First-principles data

ZrTi2VC4 in C2/m, no. 12, -1.2% equibiaxial strain in (001)
functional: r2SCAN meta-GGA
largest C–ligand distance in the first coordination shell: 2.283 angstrom
out-of-plane strain normal to (001): 0.673 %

C8H6O4 in P-1, at 4 GPa
functional: r2SCAN+D3(BJ)
largest C–ligand distance in the first coordination shell: 1.448 angstrom
dilatation ΔV/V: -14.73 %

post-aragonite CaCO3 in Pmmn, at 2 GPa
functional: r2SCAN meta-GGA
largest C–ligand distance in the first coordination shell: 1.300 angstrom
dilatation ΔV/V: -2.606 %

C14H16Cl2N2O6 in P-1, no. 2, +2.4% equibiaxial strain in (100)
functional: r2SCAN+D3(BJ)
largest C–ligand distance in the first coordination shell: 1.515 angstrom

C14H24Si2 in C2/m, at 1.5 GPa
functional: HSE06+D3
largest C–ligand distance in the first coordination shell: 1.216 angstrom
dilatation ΔV/V: -10.23 %

C6H6F8O6 in C2/c, at 3 GPa
functional: rVV10
largest C–ligand distance in the first coordination shell: 1.381 angstrom
dilatation ΔV/V: -12.31 %

C2H2Cl4 in P21/c, no. 14, under 1.5 GPa
functional: r2SCAN+D3(BJ)
largest C–ligand distance in the first coordination shell: 1.088 angstrom
dilatation ΔV/V: -10.08 %

C14H16Cu2N8S4 in P-1, no. 2, under 2 GPa
functional: r2SCAN+D3(BJ)
largest C–ligand distance in the first coordination shell: 1.434 angstrom
dilatation ΔV/V: -9.587 %

C26H10N4 in P-1, no. 2, under 4 GPa
functional: r2SCAN+D3(BJ)
largest C–ligand distance in the first coordination shell: 1.443 angstrom
dilatation ΔV/V: -17.32 %

Sc4CSeS2 in P-1, +2.4% biaxial strain in the (001) plane
functional: r2SCAN meta-GGA
largest C–ligand distance in the first coordination shell: 2.435 angstrom
out-of-plane strain normal to (001): -1.539 %

C28H24N2O4S4 in P-1, at 1 GPa
functional: r2SCAN+D3(BJ)
largest C–ligand distance in the first coordination shell: 1.480 angstrom

C14H12Cl6Si2 in P-1, +1.5% biaxial strain in the (001) plane
functional: HSE06+D3
largest C–ligand distance in the first coordination shell: 1.512 angstrom